Simulation summary

B4 zinc oxide, Na-Na pair (Na_Zn–Na_Zn), charge -1, spin 1/2, about Cs symmetry, nucleus: O with 3 Zn at 1.92 to 1.93 Å and 1 Na at 2.19 Å, 3.3 Å from the atom with the most spin by r²SCAN on HSE06 geometries => eQV_zz/h at the ¹⁷O nucleus 3.70 MHz, N↑ − N↓ in the atom's Voronoi cell 0.040 electrons
wurtzite GaN (P63mc), Cd on Ga's site next to Mn on Ga's site, charge +1, spin 1, about Cs symmetry, nucleus: Ga with 4 N at 1.92 to 2.03 Å, 3.2 Å from the atom with the most spin, mean of 2 alike by DFT-HSE06 (remark: the isotropic part lacks core polarization) => smallest-magnitude principal value of the ⁶⁹Ga hyperfine tensor 25.0 MHz, intermediate-magnitude principal value of the ⁶⁹Ga hyperfine tensor 25.3 MHz, largest-magnitude principal value of the ⁶⁹Ga hyperfine tensor 30.8 MHz
(100)-oriented molybdenum with 5.1 × 10¹⁴ fluorine atoms/cm² added to its bare surface, recoil ejection of MoF from the surface, MoF kicked as a unit along the outward surface normal, shared ligands included, bound by 9 Mo-Mo and 1 F-Mo bonds, Mo 1.48 Å below the topmost atom, 0.79 nm² supercell, T = 0 K, one 7.331 eV recoil trajectory by r²SCAN molecular dynamics => net rise of the MoF over the first 186.34 fs 3.53 angstrom, net rise of the MoF over the first 238.65 fs 4.00 angstrom
AlH(CH₃)Cl adsorbate on Al/Cu-terminated θ-phase CuAl₂(101) by rev-vdW-DF2 (remark: this method missed its lab check on binding energies) => Gibbs free energy change on adsorption (harmonic) at 200 °C and 10 Pa -0.12 eV, Gibbs free energy change on adsorption (harmonic) at 300 °C and 10 Pa 0.14 eV, Gibbs free energy change on adsorption (harmonic) at 400 °C and 10 Pa 0.41 eV
cubic diamond (carbon), H-S pair (Hᵢ–S_C), most stable geometry for each charge state by DD-r²SCAN => lowest eigenvalue of the elastic dipole tensor in charge state -1, with the Fermi level at the VBM (positive for lattice expansion) 14.3 eV, middle principal elastic dipole moment at charge -1, Fermi level at VBM (sign convention: positive expands the crystal) 22.5 eV, P_max(q = -1, EF = E_VBM), largest eigenvalue of the elastic dipole tensor (positive = expansion) 63.7 eV
the gas-phase protolysis WCl6 + H2O2 → W(OOH)Cl5 + HCl by transition-state theory with Eckart tunneling on PW6B95-D3(BJ)//ωB97X-D3(BJ) (ωB97X-V for some structures) (remark: the same calculation in ωB97M-V missed its lab check on rates) => log10 k at 100 °C (high-pressure limit, k in cm³ molecule⁻¹ s⁻¹) -25.4, log10 k at 200 °C (high-pressure limit, k in cm³ molecule⁻¹ s⁻¹) -22.8, log10 k at 300 °C (high-pressure limit, k in cm³ molecule⁻¹ s⁻¹) -21.1, log10 k at 400 °C (high-pressure limit, k in cm³ molecule⁻¹ s⁻¹) -19.9
bare Rh(111), ordered monolayer of the alcohol C8H18O (R-OH → RO* + ½ H2, R = octyl), 5.36 molecules per nm², 1 per cell by rev-vdW-DF2 (remark: this kind of calculation missed its lab check; such changes were mostly too negative) => WF shift vs. uncoated substrate -1.66 eV
aqueous cleavage of the Si-O bond of Si(OH)2-O in the ring Si(OH)2O(SiH2O)4 (a cluster model of SiO2) by two HF, 3 additional explicit water molecules, 1 M preassociated etchant, associative pathway by ωB97M-V/SMD//B3LYP-D4 (remark: this method missed its lab check; in ωB97M-V/SMD it lies below a neighboring minimum, so is no barrier from that side; a structure keeps a stray imaginary mode) => free energy of the third transition state (Si-O bond breaking) with respect to the isolated reactants at 25 °C 35.6 kJ mol⁻¹